{"formula": "B2 MgAg", "sg": "Pm-3m, No. 221", "xc": "r2SCAN", "formation enthalpy [eV atom⁻¹]": -0.22, "measured": "formation enthalpy -37 kJ/mol"}
{"formula": "Y₂NiZnSi₂", "sg": "P-6m2, No. 187", "xc": "r2SCAN", "formation enthalpy [eV atom⁻¹]": -0.76}
{"formula": "SrOsSi", "sg": "P4/nmm, No. 129", "xc": "optB86b-vdW", "formation enthalpy [eV atom⁻¹]": -0.39}
{"formula": "CsBrF6", "sg": "R-3", "xc": "HSE06+D3", "formation enthalpy [eV atom⁻¹]": -1.49}
{"formula": "4H-SiC", "xc": "r2SCAN", "formation enthalpy [eV atom⁻¹]": -0.30, "measured": "formation enthalpy -66.6 kJ/mol, or -0.345 eV/atom (4H)"}
{"formula": "YMn₆Sn₄Ge₂", "sg": "P6/mmm, No. 191", "xc": "r2SCAN", "formation enthalpy [eV atom⁻¹]": -0.25}
{"formula": "Ti₄GeN₂", "sg": "Cmcm, No. 63", "xc": "PBEsol", "formation enthalpy [eV atom⁻¹]": -1.43}
{"formula": "Dy₃Co₂Ge₄", "sg": "C2/m, No. 12", "xc": "r2SCAN", "formation enthalpy [eV atom⁻¹]": -0.74}
{"formula": "BaPbHf₂O₆", "sg": "R3, No. 146", "xc": "HSE06", "formation enthalpy [eV atom⁻¹]": -3.01}
{"formula": "Ti₈C₃N₄", "sg": "I4/mmm, No. 139", "xc": "r2SCAN", "formation enthalpy [eV atom⁻¹]": -1.51}
{"formula": "Cs₃IO₅", "sg": "P4/nmm, No. 129", "xc": "r²SCANh", "formation enthalpy [eV atom⁻¹]": -1.21}
{"formula": "V₃CrC", "sg": "C2/m, No. 12", "xc": "r2SCAN", "formation enthalpy [eV atom⁻¹]": -0.26}